Simulation summary

According to PBEsol+D3(BJ), BaS in Pm-3m (at 1.5 GPa) (remark: doubtful) has a hole effective mass (harmonic mean over directions) of 0.379 m_e.